Within r2SCAN + T-matrix and Boltzmann transport, a lanthanum-for-indium substitution (LaIn) in Ga1 In1 O4 Zn1 (R3m) (ordered approximant, 1×10²⁶ neutral defects/m³) (remark: this method missed its lab check; the real, disordered material conducts heat much less well) is found to have an in-plane (⊥ c) lattice thermal conductivity at 300 K of 24.1 W/m·K and a lattice thermal conductivity along the c axis at 300 K of 17.9 W/m·K.
Within transition-state theory on ωB97M-V//r2SCAN+rVV10, the reaction C6H12BO3* + H* → C6H13BO3 at a full inhibitor layer of pinacolborane (bound by HBpin + H* → BC6H12O2* + H2; 2.8 per nm²) on OH-terminated amorphous SiO$_{2}$ (4.1 OH nm⁻²) (lateral cell area: 1.45 nm²) (remark: r2SCAN+rVV10 missed its lab check on layers' densities and losses; one patch of a glass that a learned potential made; the reference surface relaxed to a lower form; the slab has a lower form) is found to have an Arrhenius activation energy of the forward reaction at 250 °C of 1.75 eV, a log10 k$_{fwd}$ (k$_{fwd}$ in s⁻¹) at 250 °C of -4.5, a log10 of the rate constant of the reverse reaction in s⁻¹ at 250 °C of 8.8, an E$_{A}$ (Arrhenius) for volatile product desorption at 250 °C of 0.68 eV and a log10 of the desorption rate constant of the gaseous product in s⁻¹ at 250 °C of 10.6.
Ca2 In1 Pd2 (C2/c) (r2SCAN-optimized geometry with lattice parameters b < c < a) was studied in HSE06 + Boltzmann transport with a constant mean free path (remark: the same calculation in r2SCAN missed its lab check; the mean Hall coefficient's sign depends on the scattering that is assumed), where its direction-averaged ordinary low-field Hall coefficient R$_{H}$ at 295 K (negative for electrons) equals 0.621 ×10⁻¹⁰ m³/C.
the gas-phase dissociation HfOF⁺ → HfO⁺ + F was studied in ωB97M-V//ωB97X-D3(BJ) (remark: not checked against measurements), where its E$_{diss}$ at 0 K equals 5.95 eV.